Computed values

[r2SCAN meta-GGA] La3Y5O12 [P1, triclinic]: minimum Y–O interatomic distance = 2.25 Å, minimum La–O interatomic distance = 2.35 Å
[r2SCAN meta-GGA] γ-TiCu [P4/nmm, tetragonal]: Cu–Cu nearest-neighbor distance = 2.54 Å, minimum Ti–Cu interatomic distance = 2.62 Å